Calculations on La3Co2Ge4 (lanthanum cobalt germanide) [C2/m, no. 12] with r2SCAN (remark: metallic, and in good metals electrons carry most of the heat) yield a ratio of bulk modulus to shear modulus of 1.64, a compressional wave velocity of 4.36 km s⁻¹, a shear sound velocity of 2.53 km s⁻¹, a mean sound velocity vm of 2.81 km s⁻¹, a θD of 300 K and a lower limit of lattice thermal conductivity of 0.68 W/(m·K). With r2SCAN+rVV10, we obtain for Y2IrTe (yttrium iridium telluride) [R-3m, no. 166] (remark: metallic, and in good metals electrons carry most of the heat) a ratio of bulk modulus to shear modulus of 2.13, a compressional wave velocity of 4.01 km s⁻¹, a shear sound velocity of 2.16 km s⁻¹, a mean sound velocity vm of 2.41 km s⁻¹, a θD of 241 K and a lower limit of lattice thermal conductivity of 0.53 W/(m·K). Calculations on BaLa2Cr2TiO9 [Cmmm, no. 65] with r2SCAN+U yield a ratio of bulk modulus to shear modulus of 1.65, a compressional wave velocity of 7.27 km s⁻¹, a shear sound velocity of 4.21 km s⁻¹, a mean sound velocity vm of 4.67 km s⁻¹, a θD of 607 K and a lower limit of lattice thermal conductivity of 1.7 W/(m·K). With r2SCAN, we obtain for Sr5Ge2N6 [C2/c] a ratio of bulk modulus to shear modulus of 2.28, a compressional wave velocity of 5.16 km s⁻¹, a shear sound velocity of 2.72 km s⁻¹, a mean sound velocity vm of 3.04 km s⁻¹, a θD of 349 K and a lower limit of lattice thermal conductivity of 0.88 W/(m·K). With r2SCAN+U, we obtain for Sr2MnSi2O7 [P-421m] a ratio of bulk modulus to shear modulus of 2.36, a compressional wave velocity of 6.07 km s⁻¹, a shear sound velocity of 3.16 km s⁻¹, a mean sound velocity vm of 3.53 km s⁻¹, a θD of 434 K and a lower limit of lattice thermal conductivity of 1.2 W/(m·K). With r2SCAN, we obtain for BaMgZn2Ge2 (barium magnesium zinc germanide) [P-3m1, no. 164] (remark: metallic, and in good metals electrons carry most of the heat) a ratio of bulk modulus to shear modulus of 2.01, a compressional wave velocity of 4.10 km s⁻¹, a shear sound velocity of 2.24 km s⁻¹, a mean sound velocity vm of 2.50 km s⁻¹, a θD of 266 K and a lower limit of lattice thermal conductivity of 0.61 W/(m·K). With r2SCAN, we obtain for LiYb2Cl5 (lithium ytterbium chloride) [C2/c, no. 15] a ratio of bulk modulus to shear modulus of 2.26, a compressional wave velocity of 3.54 km s⁻¹, a shear sound velocity of 1.87 km s⁻¹, a mean sound velocity vm of 2.09 km s⁻¹, a θD of 223 K and a lower limit of lattice thermal conductivity of 0.52 W/(m·K). Calculations on Zr6TiAs2 [P-62m] with r2SCAN (remark: metallic, and in good metals electrons carry most of the heat) yield a ratio of bulk modulus to shear modulus of 2.04, a compressional wave velocity of 5.30 km s⁻¹, a shear sound velocity of 2.89 km s⁻¹, a mean sound velocity vm of 3.22 km s⁻¹, a θD of 350 K and a lower limit of lattice thermal conductivity of 0.82 W/(m·K).